Simulation summary

otherwise hydrogen-covered, 2×1-reconstructed (001) surface of silicon, reaction F* + H* → HF(g) (recombinative desorption) at facing atoms of two dimer rows (Si-F and Ge-H), periodic cell with a 2.36 nm² cross section by transition-state theory on rev-vdW-DF2//r2SCAN+rVV10 (remark: r2SCAN+rVV10 missed its lab check on barriers; a state with two lone dangling bonds may have a lower, spin-polarized form; the products lie above the transition state) -> log10 of the rate constant of crossing the barrier in s⁻¹ (400 °C) -5.9, log10 of the rate constant of crossing the barrier in s⁻¹ (600 °C) -1.5, log10 of the rate constant of crossing the barrier in s⁻¹ (800 °C) 1.3, log10 of the rate constant of crossing the barrier in s⁻¹ (1000 °C) 3.2
Zr-for-W substitution in amorphous Ru$_{46}$W$_{28}$N$_{26}$, site average by RPBE on r2SCAN geometries (remark: not checked against measurements; a learned potential made the glass; only 2 sites gave a value; sites were chosen for an easy hop of the host's atom) -> binding energy to a neighbouring W vacancy (positive if they attract) -0.12 eV, barrier to hop into a neighbouring W vacancy 0.71 eV, activation energy of the vacancy hop relative to W's own (barrier difference less binding) -0.48 eV
β-Si3N4(0001) with 6.0 NH2 and 6.0 NH per nm², reaction N-H* + [Cu(iPr-amd)]2 → N-Cu2(iPr-amd)* + HiPr-amd (first ligand exchange; iPr-amd = N,N'-diisopropylacetamidinato), 1.50 nm² cell by HSE06-D3(BJ)//r2SCAN+rVV10 (remark: r2SCAN+rVV10 missed its lab check on barriers) -> overall barrier (largest rise from any state to a later one, desorption included) 1.64 eV
zinc-blende GaP (F-43m), Si on Ga's site next to Si on Ga's site, charge +1, C2v symmetry, local vibrational mode: the highest of 6, shared by the defect's Si and Si by r²SCAN -> share of the mode's kinetic energy (on the other of the defect's two Si) 0.31, share of the mode's kinetic energy (on one of the defect's two Si) 0.21, share of the mode's kinetic energy (on a P 2.28 Å from the defect's Si, the highest in share of 4 such) 0.14, share of the mode's kinetic energy (on a P 2.28 Å from the defect's Si, the 2nd highest in share of 4 such) 0.12, share of the mode's kinetic energy (on a P 2.28 Å from the defect's Si, the 3rd highest in share of 4 such) 0.09, share of the mode's kinetic energy (on a P 2.28 Å from the defect's Si, the 4th highest in share of 4 such) 0.09
dried amorphous SiO2, with strained, exposed Si and 1.4 free OH per nm², surface Si atom (bonded to 4 O, and to N of the adsorbate; 1.4 Å below the adsorbate-free surface's top heavy atom) beside intact adsorbed ZrCp(NMe2)3, coverage 0.69 per nm² by r2SCAN+rVV10 (remark: one small patch, and a learned potential made the glass; the surface is metastable, as it has a lower form; partly dissociated, with a bond stretched by over 18%; at best metastable, as a reacted form is lower) -> shortest bond length Si-O 1.68 Å, longest bond length Si-O 1.93 Å, bond length Si-N (to the adsorbate) 1.85 Å
Al-terminated NiAl(100) with an adlayer of Al(CH$_{3}$), simulation cell of 1.0 nm² in the surface plane by r2SCAN+rVV10//rev-vdW-DF2 (remark: not checked against measurements) -> mean formation energy per adsorbate (1.0 per nm², against Al(s), CH4(g) and H2(g)) -0.50 eV, mean formation energy per adsorbate (2.0 per nm², against Al(s), CH4(g) and H2(g)) -0.47 eV, mean formation energy per adsorbate (4.0 per nm², against Al(s), CH4(g) and H2(g)) -0.44 eV, mean formation energy per adsorbate (6.0 per nm², against Al(s), CH4(g) and H2(g)) -0.34 eV, mean formation energy per adsorbate (7.0 per nm², against Al(s), CH4(g) and H2(g)) -0.26 eV, mean formation energy per adsorbate (8.0 per nm², against Al(s), CH4(g) and H2(g)) -0.18 eV
the reaction Ru(Me-amd)2(CO)2* → Ru(Me-amd)(CO)2* + Me-amd* on Al-terminated RuAl(100) precovered with 22.3 Ru per nm², 1.61 nm² cell, Me-amd: N,N'-dimethylacetamidinate by harmonic transition-state theory on RPBE//rev-vdW-DF2 (remark: an adsorbed state may be short-lived; the surface itself rearranges; the layer rearranges into a higher form than its reference, and a lower one may exist; the search may have missed a lower arrangement of the layer; no saddle, as the path falls straight to the products; may be too fast, as any rise to the separated fragments isn't counted) -> log10 of the forward rate constant in s⁻¹ (200 °C) 13.0, log10 of the forward rate constant in s⁻¹ (300 °C) 13.1, log10 of the forward rate constant in s⁻¹ (400 °C) 13.1
monoclinic hafnium oxide, defect pair of a Ta dopant on a Hf site and a La dopant on a Hf site, lowest formation energy configuration for each q by HSE06 (remark: not checked against measurements) -> change in formation energy at a hydrostatic volume change of -1.5% (charge 0) 188 meV, change in formation energy at a hydrostatic volume change of +1.5% (charge 0) -207 meV, change in formation energy at -2% biaxial strain in the (001) plane (charge 0) 318 meV, change in formation energy at +2% biaxial strain in the (001) plane (charge 0) -377 meV, change in formation energy at -1% strain under uniaxial stress along [100] (charge 0) 61 meV, change in formation energy at +1% strain under uniaxial stress along [100] (charge 0) -70 meV
Li segregated at the Σ5 (310)[001] symmetric tilt grain boundary in bcc Mo, solute concentration at the boundary of 1 atom/0.78 nm² by RPBE (remark: only its sign in r2SCAN was checked against measurements) -> Rice-Wang change in the work of separation per solute atom (negative if embrittling) (solute at its most stable site on either fracture surface) -1.72 eV
initially bare α-Al2O3(0001), then modified (O replaced by 2 F: 5.1 per nm²), recoil ejection of AlF from the surface, kick along the outward normal to the group AlF as a whole, which has 2 Al-O and 2 Al-F bonds to the surface and whose Al lies 1.15 Å below the highest atom, 1.37 nm² cell at 0 K, one trajectory after a recoil of 7.644 eV, the departing fragment being the kicked atoms with any ligands that hung on them, less any that have broken away by r2SCAN molecular dynamics (remark: may be off, as the trajectory didn't conserve energy well) -> kinetic energy of the departing fragment along the normal (at 231.74 fs) 0.07 eV
C_Si near the interface of 4H-SiC(11-20) capped with nitrided SiO$_{2}$, 0.9 Å into the 4H-SiC from interface 1, at a site bonded to 1 C + 2 N + 1 O, Fermi level at the VBM of 4H-SiC, against graphite and Si by HSE06 (remark: one site in one model; not checked against measurements) -> formation energy (charge +2) 5.92 eV, formation energy (charge +1) 5.49 eV, formation energy (charge 0) 5.50 eV, formation energy (charge -1) 8.92 eV, formation energy (charge -2) 12.76 eV
amorphous Ga$_{2}$O$_{3}$ network, one Kr atom, at one cell's bottleneck, in a ring of 6 Ga and 6 O atoms, centred 1.69 Å from the nearest atom of the undisturbed glass, closest contact Kr to O 2.55 Å by PBE0-D3(BJ) on r2SCAN+rVV10 geometries (remark: not checked against measurements; a learned potential made the glass; bonds of the glass change) -> barrier to permeation (highest point of the easiest path through the glass, relative to the free gas) 4.63 eV, barrier to diffusion (highest point of the easiest path through the glass, relative to the lowest site) 3.27 eV
beta-silicon carbide, defect pair of a Si vacancy and a N dopant on a C site, 3C polytype, charge -1, spin 1, about C3v symmetry, nucleus: Si with 4 C at 1.82 to 1.91 Å, 1.82 Å from the atom with the most spin, mean of 3 alike by PBEsol on HSE06 geometries (remark: the isotropic part lacks core polarization) -> isotropic ²⁹Si hyperfine coupling a 9.84 MHz, axial ²⁹Si hyperfine coupling b (A∥ = a + 2b) 0.02 MHz
bare monoclinic-phase ZrO$_{2}$(-111), reaction ZnEt2 → ZnEt* + Et* (dissociative adsorption), periodic cell with a 1.33 nm² cross section by transition-state theory on HSE06-D3(BJ)//r2SCAN+rVV10 (remark: r2SCAN+rVV10 missed its lab check on barriers; a lower path may exist; the saddle may be that of another motion) -> log10 of the rate constant of crossing the barrier in s⁻¹ (from the adsorbed state, 100 °C) 4.3, log10 of the rate constant of crossing the barrier in s⁻¹ (from the adsorbed state, 200 °C) 6.2, log10 of the rate constant of crossing the barrier in s⁻¹ (from the adsorbed state, 300 °C) 7.4, log10 of the rate constant of crossing the barrier in s⁻¹ (from the adsorbed state, 400 °C) 8.2
gas-phase ligand exchange Ti(N(CH3)2)3Cp + Zn(C2H5)2 → Ti(N(CH3)2)2(C2H5)Cp + Zn(N(CH3)2)(C2H5) by ωB97M-V//ωB97X-D3(BJ) (remark: not checked against measurements) -> reaction enthalpy at 298 K 52.2 kJ/mol, Gibbs energy of reaction at 100 °C and 1 bar 50.3 kJ/mol, Gibbs energy of reaction at 200 °C and 1 bar 49.6 kJ/mol, Gibbs energy of reaction at 300 °C and 1 bar 49.0 kJ/mol, Gibbs energy of reaction at 400 °C and 1 bar 48.4 kJ/mol
the reaction CHCHCCHC* → CHCCHC* + CH* on Ir(100) by r2SCAN+rVV10//rev-vdW-DF2 (remark: not checked against measurements) -> reaction energy (each species adsorbed separately) -0.44 eV
Mn-doped 4H-SiC (P6₃mc, 3.0×10²¹ cm⁻³, 6.25% of Si sites substituted), periodic supercell, dopant charge state q = 0, k site next to 4 C, undoped r2SCAN cell parameters, site point group 3m, SOC not included by TASK on r2SCAN geometries (remark: not checked against measurements; another form is close in energy, and other methods may prefer it) -> mean energy of the majority-spin Mn d level in the valence band (above the valence band edge) -0.84 eV, bottom of the majority-spin Mn d level in the valence band (above the valence band edge) -1.45 eV, top of the majority-spin Mn d level in the valence band (above the valence band edge) -0.19 eV, filling of the majority-spin Mn d level in the valence band 100 %, share on Mn of the majority-spin Mn d level in the valence band 33 %
interstitial C at the coincidence interface of Si-terminated CoSi2(111) with two sheets of graphene, 1.10 nm² per solute atom, 3:7 coincidence of surface unit cells, 10.9° in-plane rotation, strain in graphene of 0.1% and 0.1% by r2SCAN+rVV10 (remark: the same calculation in r2SCAN missed its lab check; an idealized interface, with no sites tried inside the graphene; it's nearly two separate defects in one place; on the faces it's nearly two separate defects) -> change in the work of separation per area (solute on the graphene fracture surface) 0.77 J/m²
gallium zinc oxide (amorphous, 5 Ga per 1 Zn), O atom (bonded to 2 Ga and 1 Zn; 3.57 Å from the defect) at interstitial H (charge -1; as a hydroxyl; nearest metals Ga at 2.3 Å, Zn at 2.4 Å, Ga at 2.6 Å, Ga at 3.1 Å and Zn at 3.2 Å) by r²SCAN (remark: such values missed their lab check; a learned potential made the glass; metals trap two of the electrons; the sign means little, as η is near 1) -> quadrupole coupling C_Q of ¹⁷O 4.75 MHz, field-gradient asymmetry η 0.94
gaseous BCl2(NH3), name: amminedichloroboron by r2SCAN-D4//ωB97X-D3(BJ) (remark: not checked against measurements; this method's vertical and adiabatic electronic energies are in an impossible order, so at least one is poor) -> vertical electron affinity 0.20 eV, adiabatic electron affinity (the anion is in loosely held pieces) 0.25 eV
Be at the coincidence interface of Cu(111) with bcc Ta(110), one solute atom per 0.78 nm², matched at 14:10 surface cells, rotated by 10.2°, Ta strained by 3.1% and -2.7% by RPBE (remark: not checked against measurements; an idealized interface, with no sites tried inside the Ta) -> segregation energy from a substitutional site in bulk Cu (negative if bound) (most stable site) -0.21 eV
monoclinic HfO2(010) between TiN(001) electrodes, added O atom (bonded to 5 Ti at 2.09 to 2.22 Å; 2.3 Å into the electrode from the electrode's outer plane) at interstitial O (2.3 Å into the electrode from the electrode's outer plane) in a stack by r2SCAN ΔSCF (remark: atoms' shifts narrowly missed their lab check; one small model of the interface; the stack has a lower, rebuilt form; includes a wider rearrangement of the stack; atoms move off their sites; the shift's zero is unsure by a few tenths of an eV; includes this model's interface dipole) -> core-level O 1s binding-energy shift (relative to the mean line 3 to 5.5 Å from the metal in the monoclinic HfO2(010) without the defect) -0.37 eV
indium zinc oxide (amorphous, 1 In per 5 Zn), Zn atom (neighbours O at 1.93, 1.94, 1.97 and 2.09 Å; nearest metal Zn at 2.97 Å; 2.36 Å from the defect) at interstitial H (charge +1; as a hydroxyl; nearest metals Zn at 2.4 Å, Zn at 2.6 Å, Zn at 2.6 Å, Zn at 2.8 Å and Zn at 2.9 Å) by r²SCAN (remark: such values missed their lab check; a learned potential made the glass; includes a lasting rearrangement of the glass) -> quadrupole coupling C_Q of ⁶⁷Zn 20.0 MHz, field-gradient asymmetry η 0.21
unsupported (111) thin film of brookite-phase TiO$_{2}$ with 4 cation layers, Miller indices referred to a 9.2 × 5.4 × 5.1 Å cell, 7 H$_{2}$O adsorbed per 74 Å² surface cell on each side by PBEsol on r2SCAN+rVV10 geometries (remark: not checked against measurements; some molecules are loosely bound and turn easily; sensitive to the arrangement of H) -> magnitude of the difference between its faces' vacuum levels 0.02 eV